Computed values

When a Zn atom (bonded to 4 O; 2.88 Å from the defect) at interstitial H (charge -1; as a hydroxyl; nearest metals Zn at 2.4 Å, Zn at 2.4 Å, Zn at 2.7 Å, Zn at 2.8 Å and Zn at 2.9 Å) in amorphous In-Zn oxide (In:Zn = 1:3) is calculated with r²SCAN (remark: such values missed their lab check; a learned potential made the glass; it may ionize in a larger cell; metals trap two of the electrons, and in HSE06 such forms are almost never as stable as charge +1; includes a lasting rearrangement of the glass; the sign means little, as η is near 1), the ⁶⁷Zn NQCC (C_Q) is -15.5 MHz and the EFG tensor asymmetry is 0.95.
We ran r²SCAN on a Zn atom (bonded to 5 O; 3.71 Å from the defect) at interstitial H (charge -1; as H on metal; nearest metals In at 1.8 Å, Zn at 1.9 Å, Zn at 2.5 Å, Zn at 3.0 Å and Zn at 3.0 Å) in amorphous multicomponent oxide with In, Ga and Zn cations in a mole ratio of 1:3:6 (remark: such values missed their lab check; a learned potential made the glass; usually not the lowest form at this charge) and found that its ⁶⁷Zn NQCC (C_Q) is 9.5 MHz and its EFG tensor asymmetry is 0.84.
When a Zn atom (bonded to 3 O at 1.86 to 1.88 Å) in amorphous indium zinc oxide with an atomic In:Zn ratio of 1:5 (defect-free, melt-quenched sample 6) is calculated with r²SCAN with semicore states (remark: such values missed their lab check; a learned potential made the glass), the ⁶⁷Zn NQCC (C_Q) is 56.9 MHz.
We ran r²SCAN on a Zn atom (bonded to 3 O; to 4 O without the defect; 2.11 Å from the defect) at an O vacancy (charge 0; the missing O was bonded to 2 Ga and 1 Zn; nearest metals Ga at 1.5 Å, Ga at 1.5 Å, Zn at 2.1 Å, Zn at 3.0 Å and Zn at 3.4 Å) in amorphous gallium zinc oxide with an atomic Ga:Zn ratio of 1:5 (remark: such values missed their lab check; a learned potential made the glass) and found that its ⁶⁷Zn NQCC (C_Q) is 39.8 MHz and its EFG tensor asymmetry is 0.44.
We ran r²SCAN with semicore states on a Zn atom (bonded to 4 O at 1.90 to 1.99 Å) in amorphous In-Ga-Zn oxide (In:Ga:Zn = 1:1:4) (defect-free, quenched sample 6) (remark: such values missed their lab check; a learned potential made the glass; the sign means little, as η is near 1) and found that its ⁶⁷Zn NQCC (C_Q) is -14.4 MHz.
We ran r²SCAN with semicore states on a Zn atom (bonded to 4 O at 1.91 to 2.15 Å) in amorphous multicomponent oxide with In, Ga and Zn cations in a mole ratio of 1:4:1 (defect-free, melt-quenched sample 8) (remark: such values missed their lab check; a learned potential made the glass) and found that its ⁶⁷Zn NQCC (C_Q) is 36.4 MHz.
When a Zn atom (bonded to 4 O; 2.35 Å from the defect) at an O vacancy holding two H (charge +2; as one H on metal and a hydroxyl; the missing O was bonded to 1 In and 3 Zn; nearest metals Zn at 1.9 Å, Zn at 2.0 Å, In at 2.2 Å, Zn at 2.2 Å and Zn at 2.8 Å) in amorphous indium zinc oxide with an atomic In:Zn ratio of 1:2 is calculated with r²SCAN (remark: such values missed their lab check; a learned potential made the glass), the ⁶⁷Zn NQCC (C_Q) is 30.9 MHz and the EFG tensor asymmetry is 0.52.
We ran LAK on r²SCAN geometries on a Zn atom (with a share of the trapped electrons; neighbours O at 2.02, 2.06 and 2.10 Å; nearest metal Ga at 2.44 Å; 3.83 Å from the defect) at interstitial H (charge -1; as a hydroxyl; nearest metals Ga at 2.3 Å, Ga at 2.5 Å, Ga at 2.5 Å, Zn at 3.0 Å and Zn at 3.5 Å) in amorphous gallium zinc oxide with an atomic Ga:Zn ratio of 1:2 (remark: such values missed their lab check; a learned potential made the glass; metals trap two of the electrons, and in HSE06 such forms are almost never as stable as charge +1) and found that its ⁶⁷Zn NQCC (C_Q) is 30.0 MHz and its EFG tensor asymmetry is 0.40.
When a Zn atom (bonded to 4 O; 2.49 Å from the defect) at interstitial H (charge +1; as a hydroxyl; nearest metals Zn at 2.5 Å, Zn at 2.5 Å, Zn at 2.5 Å, In at 2.7 Å and In at 2.8 Å) in amorphous indium zinc oxide with an atomic In:Zn ratio of 1:1 is calculated with HSE06 on r²SCAN geometries (remark: such values missed their lab check; a learned potential made the glass; includes a lasting rearrangement of the glass), the ⁶⁷Zn NQCC (C_Q) is 13.7 MHz.
We ran r²SCAN on a Zn atom (bonded to 4 O; 2.55 Å from the defect) at interstitial H (charge +1; as a hydroxyl; nearest metals In at 2.5 Å, Zn at 2.5 Å, Zn at 2.8 Å, In at 2.9 Å and In at 3.0 Å) in amorphous multicomponent oxide with In, Ga and Zn cations in a mole ratio of 3:2:1 (remark: such values missed their lab check; a learned potential made the glass) and found that its ⁶⁷Zn NQCC (C_Q) is 17.3 MHz and its EFG tensor asymmetry is 0.53.
When a Zn atom (bonded to 4 O; 2.68 Å from the defect) at an O vacancy (charge 0; the missing O was bonded to 3 In and 1 Zn; nearest metals In at 1.6 Å, In at 2.1 Å, In at 2.4 Å, Zn at 2.7 Å and In at 3.7 Å) in amorphous indium zinc oxide with an atomic In:Zn ratio of 2:1 is calculated with HSE06 on r²SCAN geometries (remark: such values missed their lab check; a learned potential made the glass; it may ionize in a larger cell), the ⁶⁷Zn NQCC (C_Q) is 35.5 MHz.
When a Zn atom (bonded to 4 O at 1.87 to 2.10 Å) in amorphous Ga-Zn oxide (Ga:Zn = 2:1) (defect-free, quenched sample 7) is calculated with LAK on r²SCAN geometries (remark: such values missed their lab check; a learned potential made the glass), the ⁶⁷Zn NQCC (C_Q) is -24.0 MHz.
We ran HSE06 on r²SCAN geometries on a Zn atom (bonded to 5 O; 3.04 Å from the defect) at interstitial H (charge -1; as H on metal; nearest metals Zn at 1.7 Å, Zn at 1.7 Å, Zn at 2.6 Å, Zn at 2.7 Å and Zn at 3.0 Å) in amorphous In-Ga-Zn oxide (In:Ga:Zn = 2:1:3) (remark: such values missed their lab check; a learned potential made the glass; usually not the lowest form at this charge; includes a lasting rearrangement of the glass) and found that its ⁶⁷Zn NQCC (C_Q) is -11.1 MHz.
We ran HSE06 on r²SCAN geometries on a Zn atom (bonded to 4 O; 2.70 Å from the defect) at two interstitial H from a split H2 (charge 0; as one H on metal and a hydroxyl; the metals nearest to either H are Zn at 1.7 Å, Zn at 1.8 Å, In at 2.7 Å, Zn at 2.7 Å and Zn at 2.7 Å) in amorphous multicomponent oxide with In, Ga and Zn cations in a mole ratio of 5:1:6 (remark: such values missed their lab check; a learned potential made the glass) and found that its ⁶⁷Zn NQCC (C_Q) is 20.0 MHz.
We ran HSE06 on r²SCAN geometries on a Zn atom (bonded to 4 O; 3.78 Å from the defect) at interstitial H (charge +1; as a hydroxyl; nearest metals Ga at 2.4 Å, Zn at 2.5 Å, Ga at 2.6 Å, Zn at 3.1 Å and Zn at 3.1 Å) in amorphous gallium zinc oxide with an atomic Ga:Zn ratio of 1:1 (remark: such values missed their lab check; a learned potential made the glass; includes a lasting rearrangement of the glass) and found that its ⁶⁷Zn NQCC (C_Q) is 23.9 MHz.
When a Zn atom (bonded to 5 O; to 4 O without the defect; 3.79 Å from the defect) at an O vacancy (charge 0; the missing O was bonded to 1 Ga and 3 Zn; nearest metals Zn at 1.2 Å, Ga at 1.9 Å, Zn at 2.3 Å, Zn at 2.6 Å and Zn at 3.6 Å) in amorphous multicomponent oxide with In, Ga and Zn cations in a mole ratio of 2:1:2 is calculated with r²SCAN (remark: such values missed their lab check; a learned potential made the glass), the ⁶⁷Zn NQCC (C_Q) is 20.6 MHz and the EFG tensor asymmetry is 0.51.
When a Zn atom (bonded to 5 O; 3.78 Å from the defect) at an O vacancy (charge 0; the missing O was bonded to 1 In and 2 Ga; nearest metals Ga at 1.6 Å, In at 1.7 Å, Ga at 2.2 Å, Zn at 2.9 Å and In at 3.1 Å) in amorphous In-Ga-Zn oxide (In:Ga:Zn = 2:3:1) is calculated with HSE06 on r²SCAN geometries (remark: such values missed their lab check; a learned potential made the glass), the ⁶⁷Zn NQCC (C_Q) is 32.1 MHz.